Simulation summary

Task: estimate the PBEsol result for the (100) facet of Mg4NiO5 (space group #12) (12.8 Å thick film).
Answer: workfunction 4.2 eV

Task: estimate the r²SCAN result for the (11-20) surface of BaPtBi (space group P63/mmc) (7.0 Å film).
Answer: workfunction 3.5 eV

Q: What does PBEsol give for the (11-20) facet of V2CGe (space group #160) (4.4 Å thick film)?
A: The workfunction is 3.9 eV.

Q: What does r²SCAN give for the (101) facet of Ni5Cu (space group #123) (7.2 Å thick film)?
A: The workfunction is 4.4 eV.

Task: estimate the r2SCAN+SOC result for the (110) facet of V3Mo2Rh (space group #123) (8.6 Å thick film).
Answer: workfunction 4.7 eV

Task: estimate the LDA result for the (010) facet of CoNiCu4 (space group #8) (4.9 Å thick film).
Answer: workfunction 4.5 eV

Task: estimate the HSE06 result for the (101) facet of ThFe2Ge2 (space group #139) (3.8 Å thick film).
Answer: workfunction 4.5 eV

Q: What does HISS give for a (100) thin film of PtZn3 (thickness t ≈ 8 Å) (remark: doubtful)?
A: The workfunction is 4.5 eV.

Task: estimate the r²SCAN result for the (100) surface of Sc5PSe4 (space group I4/m) (12.8 Å film).
Answer: workfunction 2.9 eV

Q: What does MS-B86bl give for the (0001) facet of Mn2Ga2Si (space group #164) (14.9 Å thick film)?
A: The workfunction is 4.3 eV.

Task: estimate the HSE06 result for the (110) facet of Mg4Sc3Ag (space group #123) (12.3 Å thick film).
Answer: workfunction 3.8 eV

Task: estimate the r²SCAN result for a (11-20) thin film of Zr2InN (around 10 Å in thickness, indices relative to the ordered structure's axes).
Answer: workfunction 3.3 eV